Simulation summary

## SiC (P63mc), Ti on Si's site at the Si core of the basal 90° Shockley partial, 4H polytype, Burgers vector 1/3⟨1-100⟩, line along ⟨11-20⟩, glide plane (0001), core structure: glide set, with the single-period reconstruction, one defect per 12.3 Å of line
DFT (r2SCAN) results
remark: not checked against measurements
core-site defect level (+2/+1) above bulk Ev: 0.61 eV
core-site defect level (+1/0) above bulk Ev: 0.91 eV